Computed values

hydroxylated m-HfO2(-111) with terminal and bridging OH coverages of 2.3 and 2.3 nm⁻², C atom (in C16H41HfN4; bonded to 2 H, N and C; C-N 1.48 Å, C-C 1.52 Å; one of 3 alike) of reacted Hf(NEt2)4 (turned into C16H41HfN4 (with H from the slab, on O)), adsorption density 0.57 nm⁻² by HSE06 ΔSCF on r2SCAN+rVV10 geometries (remark: not checked against measurements; other products may be lower) → core-level C 1s binding-energy shift (relative to C bonded to 2 H, N and C in gaseous Hf(NEt2)4, a mean over 8 such atoms) -0.06 eV
α-cristobalite SiO2(101) with 4.9 Q³ silanols/nm², C atom (in C8H17CoN2; bonded to 2 N and C) of the adsorbed product of the step O-H* + Co(iPr-amd)2 → O-Co(iPr-amd)* + HiPr-amd (iPr-amd = N,N'-diisopropylacetamidinato), adsorption density 0.61 nm⁻² by PBEsol ΔSCF on r2SCAN+rVV10 geometries (remark: not checked against measurements; the product may have lower forms; less sure, as electrons probably drifted into a level that the hole pulls down) → XPS chemical shift of C 1s vs. C bonded to 4 H in CH4(g) 1.07 eV